Simulation summary

With rev-vdW-DF2, we obtain for SiH4 adsorbed on Mo(321) precovered with 6.3 Br per nm² (1.11 nm² cell) (remark: the layer rearranges into a higher form than its reference, and a lower one may exist; an adsorbed state may be short-lived; it may split as it lands) a shortest Si-Mo distance (adsorbate Si, surface Mo) of 2.47 angstrom, a shortest H-Mo distance (adsorbate H, surface Mo) of 1.82 angstrom and a largest Si-H bond length inside the adsorbate of 1.74 angstrom.

With rev-vdW-DF2, we obtain for SiCl2CH3 adsorbed on Mo/Si-terminated tetragonal MoSi2(110) a shortest Si-Mo distance (adsorbate Si, surface Mo) of 2.52 angstrom, a shortest Si_ads–Si_surf distance of 2.73 angstrom, a shortest Cl-Mo distance (adsorbate Cl, surface Mo) of 2.66 angstrom, a d(C–H) in the adsorbate of 1.10 angstrom, a d(C–Si) in the adsorbate of 1.88 angstrom and a largest Si-Cl bond length inside the adsorbate of 2.35 angstrom.